Simulation summary

formula	case	theory	remark	result
amorphous SiO2 film surface with an areal OH density of 4.1/nm²	reaction Mo(CO)6 → Mo(CO)5* + CO at a full inhibitor layer of 2,2,6,6-tetramethyl-3,5-heptanedione (enol) (bound by Hthd + OH* → C11H19O2* + H2O; 1.4 per nm²), 1.45 nm² cell, gas at 10 Pa	transition-state theory on r²SCAN+rVV10	not checked against measurements; an unconfirmed saddle; one patch of a glass that a learned potential made; the reference layer relaxed to a lower form; the slab has a lower form; with estimated vibrations	Arrhenius activation energy for reaction from the adsorbed state (250 °C) 1.72 eV; log10 of the attempt frequency for reaction from the adsorbed state in s⁻¹ at 250 °C 12.1; log10 of the first-order rate constant for reaction of the adsorbed species, in s⁻¹, at 250 °C -4.5; decadic logarithm of the reverse reaction rate constant, k in s⁻¹, at 250 °C 6.6; decadic logarithm of the reaction probability per incident molecule at 250 °C -16.7
amorphous Si3N4, surface groups: 4.3 NH2/nm² + 4.3 NH/nm²	reaction [C4H11N]* + MoO2Cl2 → [C4H11N]·MoO2Cl2 at a full inhibitor layer of butylamine (bound by BuNH2 → C4H11N*; 1.7 per nm²), 1.16 nm² cell, gas at 10 Pa	transition-state theory on r²SCAN+rVV10	not checked against measurements; an unconfirmed saddle; its edge-sharing tetrahedra may be unusually reactive; one patch of a glass that a learned potential made; the slab has a lower form; with estimated vibrations	Arrhenius activation energy for reaction from the adsorbed state (400 °C) 0.81 eV; log10 of the attempt frequency for reaction from the adsorbed state in s⁻¹ at 400 °C 13.2; log10 of the first-order rate constant for reaction of the adsorbed species, in s⁻¹, at 400 °C 7.1; decadic logarithm of the reverse reaction rate constant, k in s⁻¹, at 400 °C 9.2; decadic logarithm of the reaction probability per incident molecule at 400 °C 0.0
amorphous HfO2 film surface with an areal OH density of 6.7/nm²	reaction [C6H6N]* + Hf(MeCp)2Me2 → Me* + [C6H6N]Hf(MeCp)2Me (Hf(MeCp)2Me2 = dimethylbis(methylcyclopentadienyl)hafnium) at a full inhibitor layer of aniline (bound by aniline + OH* → C6H6N* + H2O; 4.2 per nm²), 1.19 nm² cell, gas at 10 Pa	transition-state theory on optB88-vdW//r²SCAN+rVV10	not checked against measurements; a higher saddle may lie on the way; crowded by its periodic images; from a constrained structure, not a true saddle; one patch of a glass that a learned potential made; with estimated vibrations	Arrhenius activation energy for reaction from the adsorbed state (250 °C) 2.26 eV; log10 of the first-order rate constant for reaction of the adsorbed species, in s⁻¹, at 250 °C -10.5
amorphous Al2O3 with 7.2 OH per nm²	reaction O-H* + MoO2Cl2 → O-MoO2Cl* + HCl at a full inhibitor layer of pyridine (bound by pyridine → pyridine*; 0.9 per nm²), 1.11 nm² cell, gas at 10 Pa	transition-state theory on optB88-vdW//r²SCAN+rVV10	not checked against measurements; one patch of a glass that a learned potential made; the slab has a lower form; with estimated vibrations	Arrhenius activation energy for reaction from the adsorbed state (400 °C) 0.80 eV; log10 of the first-order rate constant for reaction of the adsorbed species, in s⁻¹, at 400 °C 7.2; decadic logarithm of the reaction probability per incident molecule at 400 °C 0.0
clean ruthenium (0001) surface	reaction Ru(EtCp)(NC4H4) → C11H12NRu* + H* (by C-H scission; Ru(EtCp)(NC4H4) = (ethylcyclopentadienyl)(pyrrolyl)ruthenium) at a full inhibitor layer of butanethiol (bound by BuSH → C4H9S* + ½ H2; 5.7 per nm²), 1.57 nm² cell, gas at 10 Pa	transition-state theory on rev-vdW-DF2//r²SCAN+rVV10	not checked against measurements; from a constrained structure, not a true saddle; the inhibitors move aside, over an unknown barrier; with estimated vibrations	Arrhenius activation energy for reaction from the adsorbed state (250 °C) 5.53 eV; log10 of the first-order rate constant for reaction of the adsorbed species, in s⁻¹, at 250 °C -40.7; decadic logarithm of the reaction probability per incident molecule at 250 °C -55.5
clean tungsten (110) surface	reaction Hf(NMe2)4 → C8H23HfN4* + H* (by C-H scission; Hf(NMe2)4 = tetrakis(dimethylamido)hafnium) at a full inhibitor layer of 1,3-diisopropylimidazol-2-ylidene (bound by IiPr → C9H15N2* + ½ H2; 1.3 per nm²), 1.48 nm² cell, gas at 10 Pa	transition-state theory on optB88-vdW//r²SCAN+rVV10	not checked against measurements; with estimated vibrations	Arrhenius activation energy for reaction from the adsorbed state (250 °C) 0.53 eV; log10 of the first-order rate constant for reaction of the adsorbed species, in s⁻¹, at 250 °C 3.4; decadic logarithm of the reverse reaction rate constant, k in s⁻¹, at 250 °C 3.0; decadic logarithm of the reaction probability per incident molecule at 250 °C -4.8